Computed values

Hf₁₆H (space group P3m1, No. 156), without spin polarization | r²SCAN | mass per unit volume 13.13 g cm⁻³ | E_coh per atom 6.15 eV/atom | DOS at the Fermi level 0.681 per eV per atom